Calculated properties

r2SCAN predicts that AlNiLa3S7 in P63, No. 173 has a modulus of rigidity of 28 GPa and a Young's modulus of 73 GPa.
r2SCAN predicts that ErRu3O9 in P-3m1 has a modulus of rigidity of 53 GPa and a Young's modulus of 139 GPa.
r2SCAN predicts that SnCa2 in P4/nmm, No. 129 has a modulus of rigidity of 20 GPa and a Young's modulus of 50 GPa.
r2SCAN predicts that W3CrPt8 in Fmmm has a modulus of rigidity of 135 GPa and a Young's modulus of 351 GPa.
r2SCAN predicts that Ta2WNi9 in I4/mmm has a modulus of rigidity of 107 GPa and a Young's modulus of 282 GPa.
r2SCAN gives MoHfCuS4 in Imma, No. 74 a modulus of rigidity of 37 GPa and a Young's modulus of 98 GPa.
r2SCAN predicts that ZnAlAsTe in R3m has a modulus of rigidity of 34 GPa and a Young's modulus of 86 GPa.
r2SCAN+U gives Cu2NaO2 in C2/m, No. 12 a modulus of rigidity of 40 GPa and a Young's modulus of 103 GPa.
r2SCAN gives Mo2O3 in R-3c, No. 167 a modulus of rigidity of 169 GPa and a Young's modulus of 425 GPa.
r2SCAN predicts that Mg2V3S5 in P-6m2 has a modulus of rigidity of 61 GPa and a Young's modulus of 149 GPa.
r2SCAN+rVV10 predicts that In7P5S3 in R3m, No. 160 has a modulus of rigidity of 27 GPa and a Young's modulus of 70 GPa.
r2SCAN+U gives olivine-type CoPO4 a modulus of rigidity of 56 GPa and a Young's modulus of 130 GPa.